Computed values

Ba₂IrNiZn₆ [R-3m]
functional: r2SCAN
mean density of states in a window of roughly ±0.2 eV centred on E_F: 0.284 states/eV per atom

CeNiAl₂ [Cmcm]
functional: optB86b-vdW+U+SOC
mean density of states in a window of roughly ±0.2 eV centred on E_F: 2.146 states/eV per atom
highest spin moment of any atom: 0.467 Bohr magnetons
largest orbital moment magnitude on any atom: 0.592 Bohr magnetons

Ti₂C [P-3m1]
functional: LDA
mean density of states in a window of roughly ±0.2 eV centred on E_F: 0.738 states/eV per atom
mean Fermi velocity ⟨v_F⟩: 2.523 10⁵ m/s

γ-Nb₄N₃, uniaxially strained by -0.75% along [110]
functional: optPBE-vdW
mean density of states in a window of roughly ±0.2 eV centred on E_F: 0.401 states/eV per atom

PtPdSi2 [P4/mmm]
functional: AM05
mean density of states in a window of roughly ±0.2 eV centred on E_F: 0.358 states/eV per atom
mean Fermi velocity ⟨v_F⟩: 8.658 10⁵ m/s

Nb₂Ru₃IrCo₂ [Pmm2], at 15 GPa
functional: LDA
mean density of states in a window of roughly ±0.2 eV centred on E_F: 0.938 states/eV per atom

Sc3S2 [R-3m]
functional: PBEsol
mean density of states in a window of roughly ±0.2 eV centred on E_F: 0.956 states/eV per atom

HfZrIr₆B [F-43m], biaxial ε_∥ = +1.5%, (001) plane
functional: AM05
mean density of states in a window of roughly ±0.2 eV centred on E_F: 0.404 states/eV per atom

Y₂BiC₂ [I4/mmm], same cell size and shape as Y₂BiO₂
functional: rMS-RPBEl
mean density of states in a window of roughly ±0.2 eV centred on E_F: 0.715 states/eV per atom

NiAu₂InBi [P3m1]
functional: r2SCAN
mean density of states in a window of roughly ±0.2 eV centred on E_F: 0.500 states/eV per atom

CrMn3Ni2 [Amm2], +1.6% biaxial strain in the (001) plane
functional: r2SCAN
mean density of states in a window of roughly ±0.2 eV centred on E_F: 1.293 states/eV per atom
E(ε) − E(0): 7.408 meV per atom
mean in-plane stress (negative in compression): 6.928 GPa

Pd₃Cu₂In₂ [R-3m], biaxial ε_∥ = +0.5%, (0001) plane
functional: HSEsol
mean density of states in a window of roughly ±0.2 eV centred on E_F: 0.281 states/eV per atom
E(ε) − E(0): 0.696 meV per atom
mean in-plane stress (negative in compression): 1.456 GPa

Sc3InO [Pm-3m], +1.5% uniaxial strain along [111], other dimensions held
functional: HSE06
mean density of states in a window of roughly ±0.2 eV centred on E_F: 0.518 states/eV per atom

CuZrP₂ [P4/nmm], at 1.5 GPa
functional: PBEsol
mean density of states in a window of roughly ±0.2 eV centred on E_F: 0.328 states/eV per atom

Ti₈Re [I4/mmm]
functional: HSE06
mean density of states in a window of roughly ±0.2 eV centred on E_F: 1.249 states/eV per atom

Mn₄NiC₂As [P-6m2], biaxial ε_∥ = -0.8%, (11-20) plane
functional: mBEEF
mean density of states in a window of roughly ±0.2 eV centred on E_F: 0.502 states/eV per atom
spin polarisation near the Fermi level: -51.16 %
highest spin moment of any atom: 2.633 Bohr magnetons

inverse perovskite Sc₃InN, biaxial ε_∥ = +2.4%, (111) plane
functional: vdW-DF-cx
mean density of states in a window of roughly ±0.2 eV centred on E_F: 0.508 states/eV per atom

LaYSbBi [R3m], uniaxially strained by -2% along [11-20]
functional: r2SCAN
mean density of states in a window of roughly ±0.2 eV centred on E_F: 0.110 states/eV per atom
E(ε) − E(0): 2.986 meV per atom
uniaxial stress (+ tensile, − compressive): -1.421 GPa

CsMnO₂ [Fd-3m]
functional: PBEsol
mean density of states in a window of roughly ±0.2 eV centred on E_F: 0.300 states/eV per atom
spin polarisation near the Fermi level: 87.97 %
elastic modulus C11: 77.79 GPa
elastic modulus C12: 81.01 GPa
elastic modulus C44: 26.73 GPa
highest spin moment of any atom: 3.202 Bohr magnetons

Ta3Sn [Pm-3n], at 8 GPa
functional: M06-SX
mean density of states in a window of roughly ±0.2 eV centred on E_F: 0.532 states/eV per atom

Ca₃TaO₆ [C2/m], biaxial ε_∥ = +1.5%, (100) plane
functional: MS-PBEl
mean density of states in a window of roughly ±0.2 eV centred on E_F: 0.891 states/eV per atom

Hf₅Cr [Cmmm], same cell size and shape as Ti₅Cr
functional: WC
mean density of states in a window of roughly ±0.2 eV centred on E_F: 1.022 states/eV per atom

Sc₄FeAl₃ [P4/mmm], biaxial ε_∥ = +1.6%, (001) plane
functional: PBEsol
mean density of states in a window of roughly ±0.2 eV centred on E_F: 0.390 states/eV per atom
mean in-plane stress (negative in compression): 1.640 GPa

La₃Pt₂N₃P₂ [I4/mmm], same cell size and shape as La₃Ni₂N₃P₂
functional: HISS
mean density of states in a window of roughly ±0.2 eV centred on E_F: 0.199 states/eV per atom